Computed values

Task: estimate the DD-PBE0 on HSE06 geometries result for Y on Hf's site in monoclinic HfO2 (space group P21/c) (charge +1, spin 1, about C1 symmetry, nucleus: Hf with 7 O at 2.04 to 2.18 Å, 3.82 Å from the atom with the most spin) (remark: a lower, rearranged state exists; the isotropic part lacks core polarization).
Answer: isotropic ¹⁷⁷Hf hyperfine coupling a -12.0 MHz and axial ¹⁷⁷Hf hyperfine coupling b (A∥ = a + 2b) 0.39 MHz